First-principles data

According to PET-OMat-S (machine-learned potential), an Ir_{Si} center in SiC2N4 in Pn-3m, cubic (1/8 substitution) has an energy of substitution of 7.33 eV.
At the HSE06 level, a Sc_{La} center in LaAu5 in P6/mmm, hexagonal (1/6 substitution) (remark: doubtful: it includes the strain energy of another functional's geometry) shows an energy of substitution of 1.40 eV.
At the MACE-MPA-0 (machine-learned potential) level, a Ni_{In} center in rock-salt InP (1/16 substitution) (remark: doubtful) shows an energy of substitution of -0.24 eV.
According to PET-OMat-S (machine-learned potential), a Fe_{Pt} center (next to 6 Zn) in La2Pt5Zn5 in Pmmm, orthorhombic (1/10 substitution) has an energy of substitution of 1.96 eV.
At the PBEsol level, a Zn_{Ni} center (site 2 of 3) in Fe2Pd3Ni3 in Pmmm, orthorhombic (1/12 substitution) shows an energy of substitution of -0.36 eV.
At the rev-vdW-DF2 level, a Ge_{Ga} center (site 2 of 2) in InGa4As2Sb3 in F222, orthorhombic (1/12 substitution) (remark: doubtful: it includes the strain energy of another functional's geometry) shows an energy of substitution of 0.91 eV.
According to r2SCAN+rVV10, a Ga_{In} center (site 1 of 7) in In7As2Sb5 in P1, triclinic (1/14 substitution) (remark: doubtful: it includes the strain energy of another functional's geometry) has an energy of substitution of 0.00 eV.
According to r²SCAN, a Se_{Pt} center in PtTe in R-3m, rhombohedral (1/14 substitution) (remark: doubtful: it includes the strain energy of another functional's geometry) has an energy of substitution of 1.37 eV.
At the PET-OMAD-S (machine-learned potential) level, Ag substituting for Mg in BaCa2Mg2Sn2 in R-3m (1 in 8) shows an energy of substitution of -0.30 eV.
At the r2SCAN+D3(BJ)-ATM level, In substituting for Sn in Ca3ZnAl3Sn2 in P31m (1 in 12) shows an energy of substitution of 0.47 eV.
At the PBEsol level, S substituting for Se in Hf4AlC2Se in P-6m2 (1 in 4) shows an energy of substitution of -0.75 eV.
According to PBEsol, a Si_{O} center (site 3 of 3) in SrTa4O11 in P6_322, hexagonal (1/22 substitution) has an energy of substitution of 8.00 eV.